Within HSE06, CsMnF4 [P4/n] is found to have a theoretical E_gap of 3.5 eV.

BiAlF6 [R-3] was studied in r2SCAN, where its atomic volume equals 14 A^3/atom.

C5H2N2Cl6 [C2] was studied in r2SCAN+D4, where its theoretical Eg^dir equals 2.64 eV.

SrCuF4 [Cmc21] was studied in HSE06, where its theoretical E_gap equals 4.7 eV.

Within r2SCAN+rVV10, PtSnI6 [R3] is found to have a density of 5.91 g/cm3, an energy relative to competing phases of 31 meV atom⁻¹ and an E_coh of 2.58 eV per atom.

Within PBEsol+DMFT at 600 K, paramagnetic, CrSbO4 [I41md] (double counting: following, kelvin: 600) is found to have a charge gap of the paramagnetic DMFT solution of 1.9 eV, a DMFT long-time local moment along one axis in the paramagnetic state, maximum over sites of 2.9 Bohr magnetons and a largest DMFT instantaneous on-site magnetic moment (z component) of 3.08 Bohr magnetons.

GdBeGa [P-6m2] was studied in r2SCAN, where its bulk elastic modulus equals 78 GPa.

Within r2SCAN, Hf2Re3Os [P63/mmc] is found to have an atomic volume of 17 A^3/atom.

Experiment gives CsPF6 (Fm-3m) a formation enthalpy of -3.082 eV/atom (298 K). Within r2SCAN0, cesium hexafluorophosphate [P63/mmc] is found to have a formation energy per atom of -3.1 eV per atom.

beta-zinc oxalate was studied in HSE06, where its theoretical E_gap equals 5.2 eV.

Li5Sn [F-43m] was studied in r2SCAN, where its net spin moment equals 0.2 μB per atom.

Within PBE, CrNi [P4/mmm] is found to have a theoretical E_gap of 0.0 eV.

Within r2SCAN+U, LiCoPdF6 [R3] is found to have a formation energy per atom of -2.1 eV per atom.

Os2B [P63/mmc] (without spin polarization) was studied in r2SCAN, where its atomic volume equals 12 A^3/atom.

Al2SiS [Pna21] was studied in r2SCAN, where its formation energy per atom equals -0.4 eV per atom.

LiLa2FeO6 [R-3] was studied in PBE, where its theoretical Eg^dir equals 1.00 eV.